Computed values

| formula | space group | case | method | remark | result |
|---|---|---|---|---|---|
| AgMnO7P2 | P2_1/c | - | r2SCAN+U shifted to the HSE06 gap | - | refractive index extrapolated to infinite wavelength 1.85; high-frequency relative permittivity 3.42; refractive index n (λ = 589 nm) 1.93; birefringence Δn at long wavelengths 0.087; birefringence Δn at 589 nm 0.116; Abbe number 8.9 |
| AgUSe3 | R-3 | - | r2SCAN+rVV10 shifted to the HSE06 gap | - | index of refraction at 589 nm for light polarized perpendicular to the c-axis 3.66; nc(589 nm) 3.36 |
| F4Pd | Fdd2 | - | DFT (r2SCAN) | - | modulus of rigidity (G) 21.3 GPa; tensile modulus 54.2 GPa; ν 0.27; crystallographic density Dx 4.84 g/cm3; bulk modulus (K) 32.9 GPa; universal elastic anisotropy (AU) 1.6 |
| CdInPS | R3m | - | r2SCAN+rVV10 | - | bulk modulus K 66 GPa |
| BaN | C2/m | - | r2SCAN+rVV10 | - | average Bader volume of Ba 42.0 Å3; average Bader volume of N 16.6 Å3 |
| GaScZn2 | P4/mmm | - | DFT (r2SCAN) | - | formation enthalpy -0.40 eV/atom |
| F12Mg3NbRb2 | R-3m | - | DFT (r2SCAN) | - | me* (DOS) 31 m0; effective density of states for electrons at room temperature 4.4e+21 per cm³; splitting between the lowest CB and the next like-spin CB 0.00 eV; energy offset to the CBM of the other spin channel 0.42 eV; m*_DOS,h 23 m0; 300 K effective density of valence-band states NV 2.8e+21 per cm³ |
| Ca2RhSn6 | Amm2 | - | DFT (r2SCAN) | - | V/N 26.9 Å³/atom |
| Eu2MnSi2O7 | P-421m | - | r2SCAN+U | - | Si 3p PDOS per atom integrated over occupied states 0.8; VBM-referenced center of mass of the occupied Si 3p partial DOS -8.12 eV; O 2p PDOS per atom integrated over occupied states 4.9; VBM-referenced center of mass of the occupied O 2p partial DOS -6.65 eV |
| Mn4SbSe8 | R-3m | Mössbauer signal from 121Sb nuclei | DFT (r2SCAN) | - | δ(Sb) relative to InSb -6.55 mm/s; quadrupole coupling eQV_zz at the Sb site 0.35 mm/s; electric field gradient (EFG) Vzz at antimony nuclei -0.81 ×10²¹ V/m²; EFG asymmetry (Sb) 0.00 |
| γ-HTi | P4_2/mmc | - | DFT (r2SCAN) | - | modulus of rigidity (G) 44.0 GPa; tensile modulus 119 GPa; ν 0.35; crystallographic density Dx 4.10 g/cm3; bulk modulus (K) 136 GPa; universal elastic anisotropy (AU) 6.3 |
| Cl6CuIrRb2 | P-3m1 | - | hybrid DFT (HSE06) | - | theoretical minimum direct energy gap 2.64 eV; theoretical band gap in the presence of spin-orbit coupling 2.58 eV; theoretical spin-orbit-corrected direct band-gap energy 2.71 eV |
| Al3Nb2Pd | P6_3/mmc | - | DFT (r2SCAN) | - | ⟨q_Bader⟩(Nb) 0.51 e; ⟨q_Bader⟩(Pd) -3.00 e; ⟨q_Bader⟩(Al) 0.66 e |
| GaTa2V2Se8 | Imm2 | - | DFT (r2SCAN) | - | magnitude of CQ(Ta) 433 MHz; maximum tantalum nuclear quadrupole resonance (NQR) frequency 87.1 MHz; electric field gradient (EFG) Vzz at vanadium nuclei 2.24 ×10²¹ V/m²; EFG asymmetry (V) 0.22; magnitude of CQ(V) 2.82 MHz; maximum vanadium nuclear quadrupole resonance (NQR) frequency 0.601 MHz |
| Ag2BaInTe4 | I-42m | - | r2SCAN+rVV10 | metallic, and in good metals electrons carry most of the heat | Pugh's ductility index (B/G) 2.55; compressional wave velocity 3.05 km/s; sound velocity vT (shear mode) 1.55 km/s; mean sound speed 1.73 km/s; TD 162 K; κph,min 0.34 W/(m K) |
| AgBa2NRu | P4/mmm | - | r2SCAN+rVV10 | - | visible light transmittance of a 10 nm film 39 %; spectral width of the hyperbolic regime 0.21 eV; average interband contribution to Im(ε) in the 800–2500 nm range 14 |
| Co2MgNa3O6 | C2 | - | r2SCAN+U | - | maximum integrated spin magnetization within an atomic sphere 1.12 μ_B |
| AsCaF7 | P-1 | - | hybrid DFT (HSE06) | - | theoretical bandgap energy 7.39 eV |
| Ag6Al5 | P1 | - | DFT (r2SCAN) | - | electronic DOS at the Fermi energy 0.30 per eV per atom |
| Cs3F7Np | Cm | - | r2SCAN+U | - | depth of the opposite-spin VBM below the overall VBM 2.16 eV; opposite-spin conduction band edge above the CBM 0.58 eV |
| RbNaTeCl6 | P312 | - | r2SCAN shifted to the HSE06 gap + SOC | - | absorption threshold for vertical transitions at α = 1 μm⁻¹ 3.56 eV; theoretical blueshift of the absorption onset from the bandgap 0.03 eV; absorption threshold for vertical transitions at α = 10 μm⁻¹ 3.58 eV; absorption coefficient at 589 nm from direct transitions 0.00 per μm; ideal solar conversion efficiency of a 0.5 micron thick PV cell without phonon-assisted absorption 1.0 % |
| BrEuO3Te | Pnma | - | DFT (r2SCAN) | - | ⟨q_Bader⟩(Eu) 2.13 e; ⟨q_Bader⟩(Te) 2.36 e; ⟨q_Bader⟩(Br) -0.70 e; ⟨q_Bader⟩(O) -1.26 e |
| V2FeRu3 | P4/mmm | - | DFT (r2SCAN) | metallic, and in good metals electrons carry most of the heat | Pugh's ductility index (B/G) 2.25; compressional wave velocity 6.41 km/s; sound velocity vT (shear mode) 3.38 km/s; mean sound speed 3.78 km/s; TD 475 K; κph,min 1.3 W/(m K) |
| Sr2Pd6Ge | P-3m1 | - | DFT (r2SCAN) | - | electric field gradient (EFG) Vzz at strontium nuclei -0.09 ×10²¹ V/m²; EFG asymmetry (Sr) 0.00; magnitude of CQ(Sr) 0.652 MHz; maximum strontium nuclear quadrupole resonance (NQR) frequency 0.109 MHz; electric field gradient (EFG) Vzz at palladium nuclei -8.76 ×10²¹ V/m²; EFG asymmetry (Pd) 0.18 |
| B2Ir2Mg | Fddd | - | DFT (r2SCAN) | - | PDOS(EF) of iridium 5d orbitals per eV per atom of Ir 0.088; PDOS(EF) of boron 2p orbitals per eV per atom of B 0.076 |
| Ca3Sn | P6_3/mmc | - | DFT (r2SCAN) | - | electron count per formula unit in the interstitial region 0.73 |
| B14NaSc | Imma | - | DFT (r2SCAN) | - | VB1–VB2 splitting 0.76 eV |
| CaLa7Mn8O24 | Pm | - | r2SCAN+U | - | magnetic moment per atom 0.78 μ_B/atom |
| F7Pd2Rb3 | I4/mmm | - | DFT (r2SCAN) | - | in-plane electron effective mass m*ab 2.8 m0 |
| ordered Hf0.75Ti0.25Te2 | R-3m | - | r2SCAN+rVV10 | - | formation enthalpy -0.92 eV/atom |
| Ca2GePt3Si4 | P-4m2 | - | DFT (r2SCAN) | - | optical absorption per unit volume of a small spherical particle in water between 400 and 700 nm 22 μm²/μm³; optical absorption per unit volume of a small spherical particle in water between 700 and 1350 nm 5.6 μm²/μm³ |
| In7SiSr2 | P-4m2 | - | DFT (r2SCAN) | - | spectral width of the hyperbolic regime 0.00 eV; average interband contribution to Im(ε) in the 800–2500 nm range 30 |